First-principles data

crystal; symmetry; system; functional; remark; result
GaP; -; Ti_Ga defect, charge 0, spin 1/2, about D2 symmetry, nucleus: Ti with 4 P at 2.42 to 2.43 Å, part of the defect and with the most spin; DD-PBE0 on HSE06 geometries; not checked against measurements; nuclear quadrupole coupling constant CQ of ⁴⁷Ti 34.8 MHz
MgO; -; Ga_Mg-Ti_Mg pair, charge 0, spin 1/2, about C2v symmetry, nucleus: Ti with 6 O at 2.05 to 2.34 Å, part of the defect and with the most spin; PBEsol on HSE06 geometries; "not checked against measurements; this charge is never the stable one"; nuclear quadrupole coupling constant CQ of ⁴⁷Ti 25.6 MHz
zircon-type HfSiO₄; -; Ti_Hf-Hᵢ pair, charge 0, spin 1/2, about C1 symmetry, nucleus: Ti with 8 O at 2.03 to 2.33 Å, part of the defect and with the most spin; r2SCAN on HSE06 geometries; not checked against measurements; nuclear quadrupole coupling constant CQ of ⁴⁷Ti 67.5 MHz
rutile TiO2; P42/mnm; F on O's site next to F on O's site, charge +1, spin 1/2, about C1 symmetry, nucleus: Ti with 6 O at 2.01 to 2.04 Å, with the most spin; HSE06; "not checked against measurements; this charge is never the stable one"; "nuclear quadrupole coupling constant CQ of ⁴⁷Ti 36.9 MHz; electric field gradient asymmetry parameter 0.07"
HfZrO4; Pc; Ti on Hf's site next to Y on Hf's site, polar orthorhombic phase, Hf and Zr in alternate (001) planes, charge 0, spin 1/2, about C1 symmetry, nucleus: Ti with 7 O at 1.87 to 2.35 Å, part of the defect, 2.14 Å from the atom with the most spin; HSE06; "not checked against measurements; a lower, rearranged state exists"; "nuclear quadrupole coupling constant CQ of ⁴⁷Ti 35.5 MHz; electric field gradient asymmetry parameter 0.84"
tetragonal TiSrO₃; I4/mcm; Mn_Ti defect, charge -2, spin 5/2, about Ci symmetry, nucleus: Ti with 6 O at 1.81 to 2.03 Å, 3.88 Å from the atom with the most spin, mean of 4 alike; PBEsol on HSE06 geometries; "not checked against measurements; some of the distortion may be the host's own"; nuclear quadrupole coupling constant CQ of ⁴⁷Ti -23.1 MHz
cubic Y₂O₃; -; Ti_Y defect, charge 0, spin 1/2, on the Y site with 6 O at a mean 2.28 Å, about S6 symmetry, nucleus: Ti with 6 O at 2.14 to 2.16 Å, part of the defect and with the most spin; DD-PBE0 on HSE06 geometries; not checked against measurements; nuclear quadrupole coupling constant CQ of ⁴⁷Ti -29.9 MHz
o-HfO₂; Pca2₁; Ti_Hf-Hᵢ pair, charge -3, spin 1, about C1 symmetry, nucleus: Ti with 7 O at 2.18 to 2.41 Å, part of the defect and with the most spin; r2SCAN on HSE06 geometries; "not checked against measurements; the electron may be partly the host's own; the sign means little, as η is near 1"; nuclear quadrupole coupling constant CQ of ⁴⁷Ti -24.6 MHz